Calculated properties

Q: What does band alignment in G0W0 (on r2SCAN's bands) give for the AsMgPSn(110) surface [I212121, #24] (remark: about 0.3 eV less on a face of like energy)?
A: The IP (G0W0) is 6.13 eV and the one-shot GW electron affinity at the most stable facet is 4.24 eV.

Q: What does band alignment in G0W0 (on r2SCAN's bands) give for the C2F6MgO6S2(0001) surface [R-3, #148]?
A: The IP (G0W0) is 10.75 eV and the EA (G0W0) is -0.52 eV.

Task: estimate the band alignment in G0W0 (on r2SCAN's bands) result for the O8Ta2Zn3(110) surface [C2/c, #15].
Answer: IP (G0W0) 8.91 eV and one-shot GW electron affinity at the most stable facet 3.02 eV

Q: What does band alignment in G0W0 (on r2SCAN's bands) give for the Be2MgSe3(33-1) surface [Cc, #9]?
A: The IP (G0W0) is 7.39 eV and the one-shot GW electron affinity at the most stable facet is 3.00 eV.

Q: What does band alignment in G0W0 (on r2SCAN's bands) give for the F6MgPb(01-12) surface [R-3, #148]?
A: The IP (G0W0) is 13.42 eV and the EA (G0W0) is 6.02 eV.

Q: What does band alignment in G0W0 (on r2SCAN's bands) give for the F6KNaSi(001) surface [Pnma, #62] (remark: the crystal distorts in a learned potential)?
A: The IP (G0W0) is 11.56 eV and the one-shot GW electron affinity at the most stable facet is -1.35 eV.

Task: estimate the band alignment in G0W0 (on r2SCAN's bands) result for the ordered Bi2Te0.5S2.5(100) surface [P21/m, #11].
Answer: IP (G0W0) 5.88 eV and one-shot GW electron affinity at the most stable facet 4.49 eV

Task: estimate the G0W0 from r2SCAN, with the vacuum from r2SCAN result for the (110) surface of BaSrTi2O6 [I4mm] (remark: from the mean of two faces 3.3 eV apart).
Answer: IP (G0W0) 5.74 eV and EA (G0W0) 2.18 eV

Task: estimate the G0W0 from r2SCAN, with the vacuum from r2SCAN result for the O4Sr2Zr(111) surface [Pbam, #55] (atoms: as cut).
Answer: IP (G0W0) 6.96 eV and EA (G0W0) 1.22 eV

Q: What does band alignment in G0W0 (on r2SCAN's bands) give for the I6O4Pr3Ta(10-10) surface [P63/m, #176] (remark: 4f levels left out)?
A: The IP (G0W0) is 7.54 eV and the one-shot GW electron affinity at the most stable facet is 3.92 eV.

Q: What does band alignment in G0W0 (on r2SCAN's bands) give for the CoNbO4(010) surface [C2/m, #12] (atoms: as cut)?
A: The IP (G0W0) is 5.44 eV and the EA (G0W0) is 3.61 eV.

Q: What does band alignment in G0W0 (on r2SCAN's bands) give for the KS2Sm(10-14) surface [R-3m, #166] (remark: 4f levels left out)?
A: The IP (G0W0) is 6.15 eV, the EA (G0W0) is 2.23 eV, the G0W0 driving force for photocatalytic hydrogen evolution at pH 7 is 1.79 eV, the hole driving force for water oxidation (G0W0, pH 7) is 0.89 eV and the limiting driving force for water splitting at pH 7 on the most stable surface (G0W0) is 0.89 eV.

Q: What does band alignment in G0W0 (on r2SCAN's bands) give for the (001) surface of Ba2CdGe2O7 [P-421m] (remark: about 2.7 eV more on a face of like energy; a learned potential puts a cut that couldn't be used 0.10 J/m² lower)?
A: The IP (G0W0) is 5.23 eV, the EA (G0W0) is -0.24 eV, the G0W0 valence band offset (hole barrier) from CdTe at the most stable surface is -1.07 eV and the lower of the electron and hole barriers from CdTe (G0W0) is -1.07 eV.

Task: estimate the band alignment in G0W0 (on r2SCAN's bands) result for the BiSb3Te6(0001) surface [R3m, #160].
Answer: IP (G0W0) 5.29 eV and one-shot GW electron affinity at the most stable facet 4.74 eV

Q: What does band alignment in G0W0 (on r2SCAN's bands) give for the (0001) surface of 2H-SnS2 [P-3m1]?
A: The IP (G0W0) is 7.50 eV and the one-shot GW electron affinity at the most stable facet is 5.20 eV.
As measured, SnS2 (P-3m1) has an ionisation energy of 6.44 eV (single crystal, 300 K, slight surface contamination, possible band bending, XPS) and an electron affinity of 4.16 eV (single crystal, 300 K, slight surface contamination, possible band bending, XPS and IPES).

Task: estimate the band alignment in G0W0 (on r2SCAN's bands) result for the BaTe3(110) surface [P-421m, #113].
Answer: IP (G0W0) 4.09 eV and EA (G0W0) 2.44 eV

Q: What does band alignment in G0W0 (on r2SCAN's bands) give for the InSSe(100) surface [P21/c, #14]?
A: The IP (G0W0) is 6.42 eV and the one-shot GW electron affinity at the most stable facet is 4.76 eV.

Task: estimate the band alignment in G0W0 (on r2SCAN's bands) result for the NaNbO6SnSr(110) surface [F-43m, #216].
Answer: IP (G0W0) 8.05 eV and one-shot GW electron affinity at the most stable facet 2.49 eV

Task: estimate the band alignment in G0W0 (on r2SCAN's bands) result for the (110) surface of chalcopyrite MgSiAs2 [I-42d].
Answer: IP (G0W0) 6.02 eV and one-shot GW electron affinity at the most stable facet 3.94 eV

Q: What does band alignment in G0W0 (on r2SCAN's bands) give for the ordered ZnTe0.2Se0.8(100) surface [I-4m2, #119]?
A: The IP (G0W0) is 6.55 eV and the one-shot GW electron affinity at the most stable facet is 4.14 eV.

Task: estimate the band alignment in G0W0 (on r2SCAN's bands) result for the (11-20) surface of ScIn3S6 [R3] (remark: about 0.6 eV less on a face of like energy; a learned potential puts a cut that couldn't be used 0.32 J/m² lower).
Answer: IP (G0W0) 7.66 eV

Task: estimate the band alignment in G0W0 (on r2SCAN's bands) result for the O4SSn(100) surface [Pnma, #62] (remark: about 1.7 eV less on a face of like energy; the crystal distorts in a learned potential).
Answer: IP (G0W0) 9.76 eV, EA (G0W0) 3.21 eV, hole barrier height Φ_h from rutile-phase TiO2 (G0W0) 1.59 eV and lowest carrier injection barrier from rutile-phase TiO2 in one-shot GW 1.58 eV

Q: What does band alignment in G0W0 (on r2SCAN's bands) give for the (110) surface of CaC2 [I4/mmm]?
A: The IP (G0W0) is 6.39 eV and the one-shot GW electron affinity at the most stable facet is 2.88 eV.

Task: estimate the band alignment in G0W0 (on r2SCAN's bands) result for the InS6Sc3(11-20) surface [R3, #146] (remark: a learned potential puts a cut that couldn't be used 0.38 J/m² lower).
Answer: IP (G0W0) 7.52 eV and one-shot GW electron affinity at the most stable facet 4.78 eV

Q: What does band alignment in G0W0 (on r2SCAN's bands) give for the (010) surface of SrCaSn [Pnma] (against: InP)?
A: The IP (G0W0) is 3.76 eV, the EA (G0W0) is 3.00 eV, the G₀W₀ CBO vs. InP is 1.53 eV, the one-shot GW hole barrier ΔE_v from InP is -2.22 eV and the lower of the electron and hole barriers from InP (G0W0) is -2.22 eV.

Task: estimate the band alignment in G0W0 (on r2SCAN's bands) result for the (310) surface of Bi2TiO5 [Cmc21].
Answer: IP (G0W0) 8.01 eV and one-shot GW electron affinity at the most stable facet 3.73 eV

Q: What does band alignment in G0W0 (on r2SCAN's bands) give for the Ga2MgN4Sn(110) surface [Pmn21, #31] (against: water) (remark: about 0.6 eV more on a face of like energy)?
A: The IP (G0W0) is 6.57 eV, the EA (G0W0) is 3.70 eV and the hole driving force for water oxidation (G0W0, pH 7) is 1.32 eV.

Q: What does band alignment in G0W0 (on r2SCAN's bands) give for the Ca2Ga2O5(010) surface [Ima2, #46] (remark: about 1.1 eV less on a face of like energy)?
A: The IP (G0W0) is 7.96 eV and the one-shot GW electron affinity at the most stable facet is 3.12 eV.

Task: estimate the band alignment in G0W0 (on r2SCAN's bands) result for the KLiO5Si2(100) surface [P21, #4].
Answer: IP (G0W0) 7.11 eV and one-shot GW electron affinity at the most stable facet -1.42 eV

Task: estimate the band alignment in G0W0 (on r2SCAN's bands) result for the Ge3LiSbTe5(11-20) surface [R3m, #160].
Answer: IP (G0W0) 5.39 eV and one-shot GW electron affinity at the most stable facet 4.36 eV

Q: What does band alignment in G0W0 (on r2SCAN's bands) give for the (100) surface of Al2Si2O7 [P21/c]?
A: The IP (G0W0) is 11.17 eV and the one-shot GW electron affinity at the most stable facet is 2.39 eV.

Q: What does band alignment in G0W0 (on r2SCAN's bands) give for the AsCl2Pr3S5(010) surface [Cc, #9] (remark: a learned potential puts a cut that couldn't be used 0.07 J/m² lower; 4f levels left out)?
A: The IP (G0W0) is 6.74 eV, the EA (G0W0) is 3.13 eV, the hole barrier height Φ_h from rutile-phase TiO2 (G0W0) is -1.44 eV, the lowest carrier injection barrier from rutile-phase TiO2 in one-shot GW is -1.44 eV and the G0W0 conduction band offset at the most stable surface relative to rutile TiO2 is 1.65 eV.